DFT results

## Hf5BN4 (I4/m, No. 87), at 6 gigapascals
r²SCAN results
relative volume change: -2.226 %